First-principles data

We ran r2SCAN+rVV10 on Fm-3m NdTe(100) on I-42d AgAlTe2(110) and found that its shortest nearest-neighbour distance across the interface is 2.79 Å and its interface dipole potential is -1.16 eV.